Computed values

According to DFT-r2SCAN, Ba3CuSb2O9 in C2/m has a calculated energy gap of 0.33 eV. At the DFT-HSE06 level, Li2Ba2CeS5 in C2/m shows a calculated energy gap of 2.18 eV.